Computed values

An O atom (bonded to 1 P at 1.59 Å and 1 Si at 1.60 Å with an angle of 159°; bonded to the added P; 3.9 Å into the amorphous SiO2 from the interface) at a Si dangling bond (backed by three O) with P in place of the Si (charge 0; 4.3 Å into the amorphous SiO2 from the interface) in a stack of SiO2 on Si0.75Ge0.25(110) biaxially strained to the Si lattice constant was studied in HSE06 ΔSCF (remark: atoms' shifts narrowly missed their lab check; one small model of the interface), where its core-level shift (CLS) of O 1s from its mean binding energy inside the pristine (defect-free) amorphous SiO2 equals -0.25 eV.
The O atom (of those within 4 Å) whose 1s level changes most at an O vacancy (charge +2) in amorphous In-Ga-O with In:Ga = 1:2 was studied in LAK ΔSCF on r2SCAN geometries (remark: not checked against measurements; a learned potential made the glass; without the cell's charged background, about 0.2 eV higher per unit of positive charge; some sites include a lasting rearrangement of the glass), where its ΔE_B(O 1s) relative to the O average in the defect-free film (mean of 37 sites) equals 0.39 eV, its O 1s core-level binding energy shift relative to the O average in the defect-free film (minimum over 37 sites) equals -0.58 eV, its O 1s chemical shift with respect to the average O 1s binding energy in the defect-free film, highest of 37 sites equals 1.18 eV, its mean shift in O 1s core-electron binding energy (ΔCEBE) across the 8 sites whose first coordination shell is 3 Ga, measured from the O average in the defect-free film equals 0.75 eV, its O 1s core-level binding energy shift relative to the O average in the defect-free film, averaged over the 5 sites bonded to 2 In and 1 Ga equals -0.02 eV and its O 1s core-level binding energy shift relative to the O average in the defect-free film, averaged over the 6 sites bonded to 2 In and 2 Ga equals 0.45 eV.
An O atom (of a hydroxyl; neighbours In at 2.17 Å (which has 5 O), Zn at 2.18 Å (5 O), In at 2.36 Å (5 O); H at 0.985 Å; 0.98 Å from the defect) at interstitial H (charge -1; as a hydroxyl; nearest metals Zn at 2.5 Å, Zn at 2.5 Å, In at 2.6 Å, In at 2.9 Å and In at 3.1 Å) in amorphous In-Zn-O with In:Zn = 1:1 was studied in r2SCAN ΔSCF (remark: a learned potential made the glass; it may ionize in a larger cell; metals trap two of the electrons, and in HSE06 such forms are almost never as stable as charge +1; includes a lasting rearrangement of the glass; without the cell's charged background, about 0.2 eV higher per unit of positive charge), where its oxygen 1s core-level binding energy minus its mean value in the film without defects equals 1.53 eV.
An O atom (bonded to 3 Zr at 2.00 to 2.24 Å; 3.5 Å from the defect's centre; 4.4 Å into the amorphous ZrO2 from the interface) at interstitial H (charge -1; 3.1 Å into the amorphous ZrO2 from the interface) in a stack of amorphous SiO2 capped with amorphous ZrO2 was studied in r2SCAN ΔSCF on HSE06 geometries (remark: atoms' shifts narrowly missed their lab check; one small model of the interface), where its XPS binding-energy shift of O 1s from the same atom's defect-free value equals -0.11 eV.